amorphous InGaZnO₄ capped with amorphous SiO₂ (model no. 2), In atom (bonded to 5 O at 2.08 to 2.17 Å; 5.2 Å from the defect's centre; 1.2 Å into the amorphous InGaZnO4 from the interface) at an O vacancy with added H (charge +3; 2.4 Å into the amorphous InGaZnO4 from the interface) in a stack
functional: PBEsol ΔSCF on HSE06 geometries
remark: atoms' shifts narrowly missed their lab check; one small model of the interface; includes a wider rearrangement of the stack; an unsure alignment; atoms move off their sites; the passivant doesn't stay bonded at the defect
core-level In 3d binding-energy shift (relative to the same atom without the defect): 0.25 eV
initial-state part of the In 3d shift (relative to the same atom without the defect): 0.28 eV
final-state (screening) part of the In 3d shift (relative to the same atom without the defect): -0.03 eV

1T-hafnium(IV) sulfide, erbium on the hafnium site
functional: r²SCAN+rVV10
Bader charge of the Er atom (defect charge -1): 1.90 e

amorphous multicomponent oxide with In, Ga and Zn cations in a mole ratio of 1:2:1, Zn atom (neighbours O at 1.92, 1.93 and 1.94 Å; H at 1.76 Å; nearest metal Zn at 3.12 Å; 1.76 Å from the defect) at an O vacancy holding two H (charge +2; as one H on metal and a hydroxyl; the missing O was bonded to 2 In, 1 Ga and 1 Zn; nearest metals Zn at 2.0 Å, In at 2.2 Å, In at 2.3 Å, Ga at 2.5 Å and In at 3.4 Å)
functional: HSE06 on r²SCAN geometries
remark: such values missed their lab check; a learned potential made the glass
quadrupole coupling C_Q of ⁶⁷Zn: 18.4 MHz
field-gradient asymmetry η: 0.50

zinc-blende GaSb (space group F-43m), Bi on Ga's site
functional: hybrid DFT (HSE06)
lowest stable charge: 0.00 e

the aqueous cleavage of the Si-Ge bond of Si(GeH3)3-GeH3 (a cluster model of SiGe) by F⁻ with NH4⁺, 3 further explicit waters, etchant at 1 mol/L, its parts already together, associative path
functional: ωB97M-V/SMD//B3LYP-D4
remark: this method missed its lab check
electronic energy of the product complex relative to the separated reactants: -42.7 kJ/mol

bond scission of adsorbed CH₂NH₂ that gives CH₂* and NH₂* on the Al-terminated (101̄1) surface of Ni₂Al₃
functional: RPBE//rev-vdW-DF2
activation barrier from the adsorbed reactant: 1.36 eV

PH₂/CoSi₂(110) with mixed Co/Si termination
functional: rev-vdW-DF2
net Bader charge on the adsorbate: -0.35 e
work function change on adsorption (one adsorbate per 1.21 nm²): -0.34 eV
highest harmonic wavenumber of the adsorbate: 2345 cm-1

[Sn(H₂PO₄)(OH)₃(H₂O)₂] = [Sn(HPO₄)(OH)₃(H₂O)₂]⁻ + H⁺ in aqueous solution, ligand, in any protonation state: phosphate
functional: ωB97M-V/SMD//B3LYP-D4 with 12 explicit outer waters
remark: this method missed its lab check; the method's mean absolute error on like measurements is 1.6 log units
pKa at 25 °C: 3.0
standard Gibbs energy of reaction at 25 °C: 17.2 kJ/mol

an O vacancy in amorphous In-Y oxide (In:Y = 5:1), mean over sites
functional: HISS
remark: a learned potential made the glass; not checked against measurements; only 6 of 12 sites gave a value; in r2SCAN it would probably ionise first at most sites; a larger cell would probably lower r2SCAN's barrier at most sites
lowest single-hop barrier (charge 0, the vacancy moves): 1.42 eV

In-Ga-O in the amorphous phase (In:Ga at. ratio 2:1), H atom (of a hydroxyl; nearest O at 0.985 and 1.74 Å; its O has In at 2.17 Å (which has 6 O), In at 2.29 Å (5 O), In at 2.38 Å (6 O)) at interstitial H (charge -1; as a hydroxyl; nearest metals In at 2.4 Å, Ga at 2.4 Å, In at 2.6 Å, In at 2.6 Å and In at 3.1 Å)
functional: HSE06 on r²SCAN geometries
remark: such values missed their lab check, which had only other elements; a learned potential made the glass; metals trap two of the electrons, and in HSE06 such forms are almost never as stable as charge +1; includes a lasting rearrangement of the glass
quadrupole coupling C_Q of ²H: 0.232 MHz
field-gradient asymmetry η: 0.07

Nb2N (space group P-31m), Ti migration by the vacancy mechanism, on Nb's site, paired with a vacancy of Nb, rich limits set by the pure elements or spontaneous vacancies, ignoring other compounds
functional: PBEsol on r²SCAN geometries
remark: the same calculation in r2SCAN missed its lab check; diffusion in real samples may be far faster
activation energy of diffusion with equilibrium vacancies (Nb-rich): 6.37 eV
activation energy of diffusion with equilibrium vacancies (N-rich): 4.76 eV

amorphous multicomponent oxide with In, Ga and Zn cations in a mole ratio of 3:1:1, Zn atom (bonded to 4 O; 3.43 Å from the defect) at an O vacancy with one H 2.1 Å away (charge -1; as H on metal; the missing O was bonded to 1 In and 3 Zn; the metals nearest to the vacant site are Zn at 1.6 Å, Zn at 1.9 Å, In at 2.0 Å, Zn at 2.7 Å and Zn at 3.3 Å)
functional: LAK on r²SCAN geometries
remark: such values missed their lab check; a learned potential made the glass; it may ionize in a larger cell; metals trap two of the electrons, and in HSE06 such forms are almost never as stable as charge +1
quadrupole coupling C_Q of ⁶⁷Zn: 46.2 MHz